P_Sb at the InAs/GaSb(001) interface, 1.33·10¹⁴ at./cm²; HSE06; segregation energy E<sub>seg</sub> from the GaSb interior -0.11 eV; change in the band offsets of InAs relative to GaSb 0.02 eV
Nb (100) on triclinic HfZrO<sub>4</sub> (001) [baddeleyite (001)]; r2SCAN+rVV10; shortest nearest-neighbour distance across the interface 2.02 angstrom; interfacial dipole -0.20 eV
AlF<sub>3</sub> (11-20) on NiAl (110); r2SCAN+rVV10 (remark: this method missed its lab check); film k-value (static, out-of-plane) 4.78
TiB2 on AlN(0001); r²SCAN; interface energy per unit area 2.50 J/m^2
Au(111) on HfN(110) (rock salt structure); r2SCAN+rVV10; separation work 3.16 J/m^2; adhesion energy W<sub>ad</sub> (capped at twice the metal's surface energy) 2.45 J/m^2; contact angle 0 °; interfacial separation 2.32 angstrom
LaSn<sub>3</sub> (110) on TiGe<sub>2</sub> (111); r2SCAN+rVV10; ideal work of separation (W<sub>sep</sub>) 1.51 J/m^2; shortest nearest-neighbour distance across the interface 2.68 angstrom; junction contact potential -1.08 eV
ZnSeTe (Te content 43.75%)/ZnMgSe (Zn content 18.75%) heterojunction on InP(001); HSE06 with spin–orbit coupling; conduction band step from ZnSe<sub>0.5625</sub>Te<sub>0.4375</sub> to Zn<sub>0.1875</sub>Mg<sub>0.8125</sub>Se 0.093 eV; valence band step from Zn<sub>0.1875</sub>Mg<sub>0.8125</sub>Se to ZnSe<sub>0.5625</sub>Te<sub>0.4375</sub> 1.242 eV; computed energy gap of ZnSe<sub>0.5625</sub>Te<sub>0.4375</sub> 1.885 eV; computed energy gap of Zn<sub>0.1875</sub>Mg<sub>0.8125</sub>Se 3.220 eV
In<sub>0.875</sub>Al<sub>0.125</sub>As<sub>0.875</sub>P<sub>0.125</sub>/GaAsSb (Sb content 81.25%) heterojunction on InP(001); HSE06 with spin–orbit coupling; conduction band step from In<sub>0.875</sub>Al<sub>0.125</sub>As<sub>0.875</sub>P<sub>0.125</sub> to GaAs<sub>0.1875</sub>Sb<sub>0.8125</sub> 0.609 eV; valence band step from GaAs<sub>0.1875</sub>Sb<sub>0.8125</sub> to In<sub>0.875</sub>Al<sub>0.125</sub>As<sub>0.875</sub>P<sub>0.125</sub> -0.695 eV; computed energy gap of In<sub>0.875</sub>Al<sub>0.125</sub>As<sub>0.875</sub>P<sub>0.125</sub> 0.717 eV; computed energy gap of GaAs<sub>0.1875</sub>Sb<sub>0.8125</sub> 0.630 eV
YRh on a diamond (111) substrate; r2SCAN with HSE06 band edges (remark: this method failed its lab check); φ<sub>Bn</sub> 4.69 eV; φ<sub>Bp</sub> 0.60 eV
SrTl (100) on Cu<sub>2</sub>MgSiSe<sub>4</sub> (010); r2SCAN+rVV10; shortest nearest-neighbour distance across the interface 2.79 angstrom; interfacial dipole -1.16 eV
Pmmn Cu3Al(100) on P42/mnm ZnSb2O6(101); r2SCAN+rVV10 (remark: this method failed a lab check: work of separation); ideal work of separation (W<sub>sep</sub>) 2.05 J/m^2
VFeSb (110) on top of LiB<sub>3</sub>O<sub>5</sub> (100); r2SCAN+rVV10 with HSE06 band edges; valence band step from LiB<sub>3</sub>O<sub>5</sub> to VFeSb 5.44 eV; conduction band step from LiB<sub>3</sub>O<sub>5</sub> to VFeSb -1.54 eV
amorphous Hf0.9Ga0.1O1.42N0.35 on 4H-SiC; r2SCAN with hybrid band edges (remark: a learned potential made the glass); valence band step from Hf<sub>0.9</sub>Ga<sub>0.1</sub>O<sub>1.42</sub>N<sub>0.35</sub> to 4H-SiC 1.069 eV
Au (001)/TiO<sub>2</sub> (101) (rutile structure) interface; r2SCAN+rVV10 with HSE06 band edges; φ<sub>Bn</sub> 0.61 eV [experimental value: Au on TiO2: Schottky barrier for electrons = 0.95 eV (298 K, 35 nm sputtered Au, in air, barrier raised by adsorbed oxygen, current-voltage)]
KTaO<sub>3</sub>/LaSc<sub>0.75</sub>Lu<sub>0.25</sub>O<sub>3</sub> heterojunction on KTaO<sub>3</sub>(001); a dielectric-dependent hybrid with spin–orbit coupling (remark: this method failed a lab check: barrier for electrons); conduction band step from KTaO<sub>3</sub> to LaSc<sub>0.75</sub>Lu<sub>0.25</sub>O<sub>3</sub> 2.712 eV
PtGa<sub>2</sub> on a GaP (001) substrate; r2SCAN with HSE06 band edges (remark: this method failed a lab check: a barrier's change between two contacts on one III–V crystal; this method failed a lab check: a barrier's change between two nitrides or other such compounds on Si or Ge); φ<sub>Bn</sub> 1.39 eV; φ<sub>Bp</sub> 0.84 eV
Cu on an AlN (0001) substrate; r²SCAN; interface energy per unit area 2.18 J/m^2
TiN (100) on HfS<sub>3</sub> (001); r2SCAN+rVV10; shortest nearest-neighbour distance across the interface 2.65 angstrom; interfacial dipole -2.39 eV
a-Dy<sub>0.9</sub>Si<sub>0.1</sub>O<sub>1.33</sub>N<sub>0.15</sub>/4H-SiC interface; dielectric-dependent PBE0 (remark: a learned potential made the glass; 4f levels left out); computed band gap of the dielectric 4.736 eV
Ta (110)/Ga-terminated Ti<sub>2</sub>GaC (0001) (211 MAX structure) interface; r2SCAN+rVV10; separation work 4.28 J/m^2; adhesion energy W<sub>ad</sub> (capped at twice the metal's surface energy) 4.28 J/m^2; contact angle 60 °; interfacial separation 2.22 angstrom
Ca (111) on InGaO<sub>3</sub> (0001); r2SCAN+rVV10 (remark: this method failed a lab check: work of separation); ideal work of separation (W<sub>sep</sub>) 3.42 J/m^2
SiGe (Ge content 15.625%)/SiSn (Sn content 12.5%) heterojunction on Si<sub>0.5</sub>Ge<sub>0.5</sub>(001); HSE06 with spin–orbit coupling; conduction band step from Si<sub>0.84375</sub>Ge<sub>0.15625</sub> to Si<sub>0.875</sub>Sn<sub>0.125</sub> 0.153 eV; valence band step from Si<sub>0.875</sub>Sn<sub>0.125</sub> to Si<sub>0.84375</sub>Ge<sub>0.15625</sub> -0.158 eV; computed energy gap of Si<sub>0.84375</sub>Ge<sub>0.15625</sub> 0.849 eV; computed energy gap of Si<sub>0.875</sub>Sn<sub>0.125</sub> 0.844 eV
Ir (100)/hexagonal Si<sub>3</sub>N<sub>4</sub> (10-10); r2SCAN+rVV10 with HSE06 band edges (remark: this method failed a lab check: a barrier's change between two metals on one substrate); φ<sub>Bn</sub> 3.89 eV; φ<sub>Bp</sub> 1.90 eV
Ga<sub>2</sub>AsP (100) [zincblende (110)] on top of BeTe (110); r2SCAN+rVV10 with HSE06 band edges (remark: not checked against measurements); valence band step from BeTe to Ga<sub>2</sub>AsP 0.10 eV; conduction band step from BeTe to Ga<sub>2</sub>AsP -0.52 eV